cubic Ba₂TiSnO₆ (#225), neutral copper interstitial defect, 30-atom cell by vdW-DF-cx (remark: doubtful: the moment doesn't fit the electron count, so bands are partly filled on this k-mesh) -> calculated maximum bandgap in the neighbourhood of the Fermi energy 1.912 eV, calculated E_gap (HOMO-LUMO) 0.000 eV
tetragonal Ag₃SiTe₄ (#121), (100) face, 15.4 Å film by r2SCAN+D3(BJ)-ATM -> specific surface energy 0.49 J/m^2
Bi2Ge3O9 (P63/m), C substituting for Ge, 1 in 6 by LDA (remark: doubtful: it includes the strain energy of another functional's geometry) -> substitutional energy 1.76 eV
CrCo4 (C2/m), neutral Co vacancy, 30-atom cell by PBEsol (remark: doubtful: it relaxed to a cell whose proportions differ from the given one's by over 8%) -> DOS within ~0.4 eV of E_F 1.461 states/eV per atom, spin polarization ratio near the Fermi energy -23.48 %, net spin magnetic moment per cell 19.69 μB, highest spin moment of any atom 1.260 μB
BeZnS2 (Pmn21) by PBEsol (remark: doubtful) -> directional harmonic mean hole mass ⟨1/m_h*⟩⁻¹ 0.710 m_0
CdI3 (C2), Br substituting for I (site 2 of 4), 1 in 36 by PBEsol -> substitutional energy 0.07 eV
tetragonal La₂ScPt₄Ga₃ (#115), neutral platinum antisite on the gallium site (8-fold site), 30-atom cell by r2SCAN -> DOS within ~0.4 eV of E_F 0.653 states/eV per atom
tetragonal Mn₂Pt₉Sn (#123), substitutional vanadium on the manganese site, 1 in 4 by MACE-MPA-0 (machine-learned potential) -> substitutional energy -0.43 eV
Y6Al2C (Fm-3m), (111) surface, 11.1 Å film by PBEsol -> specific surface energy 1.10 J/m^2
Ba2O (P4/nmm), (100) surface, 5.1 Å film by r2SCAN -> mean nearest-neighbour distance 2.406 Å, geometric slab thickness excluding atomic radii 2.851 Å, separation of the closest pair of atoms 2.395 Å
rhombohedral BeHgS₂ (#160), substitutional gallium on the mercury site, 1 in 13 by PBEsol (remark: doubtful) -> substitutional energy -0.69 eV
orthorhombic RbCu₂VS₄ (#40), substitutional tellurium on the sulfur site (next to 2 Cu and 1 V), 1 in 16 by r2SCAN -> substitutional energy 1.05 eV